Computed values

formula & space group & case & method & result \\
\hline
InTi$_{2}$C & R3m & - & rev-vdW-DF2 & volume 15.0 Å³ per atom \\
Ba$_{2}$YZrO$_{6}$ & C2/m & -2.4% (001) biaxial strain & DFT-HSE06 & density of states within about 0.2 eV of the Fermi level 0.695 states/eV per atom; energy relative to the unstrained cell 10.52 meV/atom; mean in-plane stress, positive in tension -4.641 GPa \\